amorphous In-Ga-Zn oxide (In:Ga:Zn = 1:2:1), O atom (bonded to 2 In and 1 Ga at 1.84 to 2.14 Å), defect-free, quenched sample 8 by r2SCAN with semicore states (remark: such values missed their lab check; a learned potential made the glass) => electric quadrupole coupling constant C_Q of the O-17 nucleus 4.50 MHz
amorphous indium zinc oxide with an atomic In:Zn ratio of 5:1, O atom (bonded to 4 In; 3.58 Å from the defect) at an O vacancy (charge +2; the missing O was bonded to 3 In; nearest metals In at 1.9 Å, In at 2.0 Å, In at 2.2 Å, In at 3.7 Å and In at 3.9 Å) by LAK on r2SCAN geometries (remark: such values missed their lab check; a learned potential made the glass) => electric quadrupole coupling constant C_Q of the O-17 nucleus -2.16 MHz
amorphous indium gallium oxide with an atomic In:Ga ratio of 2:1, O atom (bonded to 4 In at 2.10 to 2.27 Å), defect-free, quenched sample 7 by r2SCAN with semicore states (remark: such values missed their lab check; a learned potential made the glass) => electric quadrupole coupling constant C_Q of the O-17 nucleus 1.85 MHz
amorphous InGaZnO_x (In/Ga/Zn molar ratio 1/3/6), O atom (bonded to 1 In, 1 Ga and 2 Zn at 1.97 to 2.16 Å), defect-free, quenched sample 5 by r2SCAN with semicore states (remark: such values missed their lab check; a learned potential made the glass) => electric quadrupole coupling constant C_Q of the O-17 nucleus 4.16 MHz
amorphous gallium zinc oxide with an atomic Ga:Zn ratio of 1:2, O atom (bonded to 4 Zn; 3.62 Å from the defect) at interstitial H (charge -1; as H on metal; nearest metals Ga at 1.7 Å, Zn at 1.7 Å, Ga at 2.6 Å, Zn at 2.9 Å and Zn at 3.3 Å) by r²SCAN (remark: such values missed their lab check; a learned potential made the glass; usually not the lowest form at this charge) => electric quadrupole coupling constant C_Q of the O-17 nucleus -2.46 MHz, EFG asymmetry parameter η 0.82
amorphous In-Zn oxide (In:Zn = 1:3), O atom (bonded to 2 In and 1 Zn; 3.59 Å from the defect) at an O vacancy holding one H (charge -1; as H on metal; the missing O was bonded to 3 In and 1 Zn; nearest metals In at 1.6 Å, In at 2.0 Å, Zn at 2.3 Å, In at 2.7 Å and In at 3.6 Å) by LAK on r2SCAN geometries (remark: such values missed their lab check; a learned potential made the glass; it may ionize in a larger cell; metals trap two of the electrons, and in HSE06 such forms are almost never as stable as charge +1) => electric quadrupole coupling constant C_Q of the O-17 nucleus 4.50 MHz
amorphous InGaZnO_x (In/Ga/Zn molar ratio 3/1/1), O atom (bonded to 3 In; 3.94 Å from the defect) at interstitial H (charge -1; as H on metal; nearest metals In at 1.9 Å, In at 2.2 Å, Ga at 2.8 Å, Zn at 2.9 Å and In at 2.9 Å) by r²SCAN (remark: such values missed their lab check; a learned potential made the glass; usually not the lowest form at this charge) => electric quadrupole coupling constant C_Q of the O-17 nucleus 3.75 MHz, EFG asymmetry parameter η 0.51
amorphous indium zinc oxide with an atomic In:Zn ratio of 2:1, O atom (bonded to 3 In and 1 Zn at 1.93 to 2.39 Å), defect-free, quenched sample 5 by r2SCAN with semicore states (remark: such values missed their lab check; a learned potential made the glass) => electric quadrupole coupling constant C_Q of the O-17 nucleus 2.63 MHz
amorphous indium zinc oxide with an atomic In:Zn ratio of 1:5, O atom (bonded to 2 In and 3 Zn; to 2 In and 2 Zn without the defect; 3.20 Å from the defect) at an O vacancy (charge +2; the missing O was bonded to 2 In and 2 Zn; nearest metals Zn at 2.3 Å, Zn at 2.4 Å, In at 2.4 Å, In at 2.7 Å and Zn at 2.9 Å) by HSE06 on r2SCAN geometries (remark: such values missed their lab check; a learned potential made the glass) => electric quadrupole coupling constant C_Q of the O-17 nucleus -2.56 MHz
amorphous indium gallium oxide with an atomic In:Ga ratio of 1:1, O atom (bonded to 2 In and 1 Ga; to 2 In and 2 Ga without the defect; 2.76 Å from the defect) at an O vacancy (charge 0; the missing O was bonded to 3 In and 1 Ga; nearest metals In at 1.6 Å, In at 2.0 Å, Ga at 2.4 Å, In at 2.4 Å and In at 3.7 Å) by r²SCAN (remark: such values missed their lab check; a learned potential made the glass) => electric quadrupole coupling constant C_Q of the O-17 nucleus 5.44 MHz, EFG asymmetry parameter η 0.61
amorphous InGaZnO_x (In/Ga/Zn molar ratio 2/1/3), O atom (bonded to 2 In and 1 Ga; 3.24 Å from the defect) at an O vacancy with one H 3.6 Å away (charge -1; as H on metal; the missing O was bonded to 1 In, 2 Ga and 1 Zn; the metals nearest to the vacant site are Ga at 1.3 Å, In at 1.7 Å, Zn at 2.7 Å, Ga at 3.1 Å and Zn at 3.3 Å) by r²SCAN (remark: such values missed their lab check; a learned potential made the glass; metals trap two of the electrons, and in HSE06 such forms are almost never as stable as charge +1) => electric quadrupole coupling constant C_Q of the O-17 nucleus 4.47 MHz, EFG asymmetry parameter η 0.48
amorphous indium gallium oxide with an atomic In:Ga ratio of 1:2, O atom (bonded to 3 In and 1 Ga at 1.98 to 2.50 Å), defect-free, quenched sample 7 by LAK on r2SCAN geometries (remark: such values missed their lab check; a learned potential made the glass) => electric quadrupole coupling constant C_Q of the O-17 nucleus 3.73 MHz